Calculated properties

[GLLB-SC] mercuric fluoride in Pnma, orthorhombic: calculated direct gap Eg,dir = 2.958 eV